Simulation summary

orthorhombic FeTiP (Pnma) was studied in r²SCAN, where its shear modulus μ equals 111 GPa and its elastic modulus (E) equals 273 GPa.

Within r²SCAN+rVV10, tetragonal Sr3GeO5 (P4/ncc) is found to have a shear modulus μ of 46 GPa and an elastic modulus (E) of 110 GPa.

orthorhombic Ir2GeSi (Pmn2_1) was studied in r²SCAN, where its shear modulus μ equals 73 GPa and its elastic modulus (E) equals 195 GPa.

Within r²SCAN+rVV10, FeC (F-43m) is found to have a shear modulus μ of 77 GPa and an elastic modulus (E) of 211 GPa.

Within r²SCAN+U, triclinic AuCu16La7O32 (P1) is found to have a shear modulus μ of 49 GPa and an elastic modulus (E) of 133 GPa.

Within r²SCAN, rhombohedral CeLi6K2O6 (R-3) is found to have a shear modulus μ of 30 GPa and an elastic modulus (E) of 73 GPa.

cubic CdCu22Eu6 (Fm-3m) was studied in r²SCAN, where its shear modulus μ equals 32 GPa and its elastic modulus (E) equals 84 GPa.

triclinic Mn8Ca6Na2H3Si15BO45 (P1) was studied in r²SCAN+U, where its shear modulus μ equals 51 GPa and its elastic modulus (E) equals 130 GPa.

cubic NbHf3C4 (Pm-3m) was studied in r²SCAN, where its shear modulus μ equals 207 GPa and its elastic modulus (E) equals 493 GPa.

monoclinic Ti9Sc4C11 (C2/m) was studied in r²SCAN, where its shear modulus μ equals 135 GPa and its elastic modulus (E) equals 324 GPa.

triclinic Ag16Cu8SbO32P7 (P1) was studied in r²SCAN, where its shear modulus μ equals 20 GPa and its elastic modulus (E) equals 54 GPa.

rhombohedral WZr15O9N16 (R3) was studied in GGA-PBEsol, where its shear modulus μ equals 93 GPa and its elastic modulus (E) equals 242 GPa.